Compound; Space group; Case; Theory; Result
TiZr2Se3S3; P1, no. 1; on the lattice of HfZr2Se3S3; rVV10; lowest zone-centre optic mode frequency (negative when imaginary) 43.91 cm-1
PdSbAs; Pmn2_1, no. 31; -0.8% biaxial strain in the (001) plane; r²SCAN+SOC; V/N 21 Å3/atom